Task: estimate the r2SCAN+U result for orthorhombic NaMn3O6 in Cmcm, orthorhombic.
Answer: volume 12.4 Å³ per atom

Task: estimate the r²SCAN result for trigonal BaHgPb in P3m1, trigonal.
Answer: volume 35.6 Å³ per atom